Calculated properties

compound & symmetry & system & theory & remark & calculated band gap E$_{g}$ [eV] & measured \\
\hline
hexagonal tungsten monocarbide & - & uniaxial ε_[1-100] = +2.4%, ε$_{⊥}$ = 0 & hybrid DFT (HSE06) & - & 0.00 & unstrained WC (P-6m2): band gap 0 eV (a metal, no gap) \\
Pb2Sn2HgS5 & Cm & Cm order with 14% unlike pairs & DFT (r2SCAN) & - & 0.79 & - \\
FePd$_{8}$ & I4/mmm, tetragonal & FM spin arrangement & DFT (PBEsol) & - & 0.00 & - \\
gamma-calcium orthosilicate & - & - & sX-LDA & - & 5.48 & - \\
LuZr$_{4}$TiGe$_{4}$ & P4/m, tetragonal & - & LDA (VWN) & - & 0.00 & - \\
Hg3WN4 & I-42m & +2% uniaxial strain along [001] & hybrid DFT (HSE06) & - & 0.75 & - \\
UNi2Ge2 & I4/mmm & +2% biaxial strain in the (100) plane & SCAN+rVV10 & - & 0.00 & unstrained UNi2Ge2 (ThCr2Si2 type, I4/mmm): band gap 0 eV (a metal, no gap) \\
Gd$_{2}$Pt$_{5}$Si$_{2}$ & P4/mmm, tetragonal & - & hybrid DFT (HSE06) & - & 0.00 & - \\
MgAl$_{2}$Se$_{4}$ & P-42m, tetragonal & chemically ordered, P-42m & SCAN & - & 2.65 & - \\
CuNiAl$_{12}$ & R-3, rhombohedral & - & DFT (LDA) & - & 0.00 & - \\
Nb2RuCo3 & R-3m & - & SCAN & - & 0.00 & - \\
DyLi2Pb & Fm-3m & - & DFT (r2SCAN) & - & 0.00 & - \\
In2Ga3P4As & Cm & at 2 GPa & hybrid DFT (HSE06) & - & 1.87 & - \\
Li$_{2}$CdSiS$_{2}$Se$_{2}$ & Cc, monoclinic & +0.75% equibiaxial strain in (001) & hybrid DFT (HSE06) & - & 2.99 & - \\
Mg$_{3}$Cd$_{2}$ZnS$_{6}$ & P-4m2, tetragonal & - & DFT (PBEsol) & - & 2.15 & - \\
MnV5Cr2 & I4/mmm & - & hybrid DFT (HSE06) & - & 0.00 & - \\
Ga$_{2}$TeS & P-6m2, hexagonal & P3m1-ordered, unlike-pair fraction 0% & r2SCAN+D3(BJ) & doubtful: a label or description may not fit the structure that was computed & 0.91 & - \\
Ni$_{7}$AuSn$_{8}$ & P-3m1, trigonal & - & hybrid DFT (HSE06) & - & 0.00 & - \\
BiTaO4 & Cmc21 & - & hybrid DFT (HSE06) & - & 4.08 & BiTaO4 (phase not stated): band gap 2.6 eV \\
Cd$_{5}$HgSe$_{4}$Te$_{2}$ & P3m1, trigonal & - & hybrid DFT (HSE06) & - & 0.58 & - \\
C$_{16}$H$_{12}$N$_{8}$Te$_{2}$ & P-1, triclinic & - & rVV10 & - & 1.73 & - \\
Pb$_{2}$MgSn$_{2}$Se$_{5}$ & R-3m, rhombohedral & - & mBEEF & - & 0.27 & - \\
Mg₄S₁₀SeTe & P1̄ & - & hybrid DFT (HSE06) & - & 0.00 & - \\
Zn$_{2}$SO$_{4}$ & P2/c, monoclinic & - & DFT (r2SCAN) & - & 3.05 & - \\
CuFe2CoNi & P4mm & - & hybrid DFT (HSE06) & - & 0.00 & - \\
Mo$_{2}$CrPtN & P4/mmm, tetragonal & - & hybrid DFT (HSE06) & doubtful & 0.00 & - \\
Ti$_{10}$TaNb & C2/m, monoclinic & +3.6% (001) biaxial strain, out-of-plane dimension fixed & hybrid DFT (HSE06) & - & 0.00 & - \\
In$_{2}$Ga$_{3}$P$_{2}$Sb$_{3}$ & R3m, rhombohedral & - & r2SCANh & doubtful: the run may have ended in a false, metastable or unconverged electronic or spin state & 0.25 & - \\
In$_{3}$GaTe$_{4}$ & - & two-dimensional crystal, +1.5% uniaxial strain along the shortest lattice vector & rSCAN & - & 1.49 & - \\
Hf$_{6}$SnBi$_{2}$ & P-62m, hexagonal & +3% strain applied along the [0001] axis & DFT (PBEsol) & - & 0.00 & - \\
YbCo2Ga2 & I4/mmm & -3% biaxial strain in the (001) plane & DFT (PBEsol) & - & 0.00 & - \\
B$_{4}$P$_{3}$As & P3m1, trigonal & - & hybrid DFT (HSE06) & - & 1.74 & - \\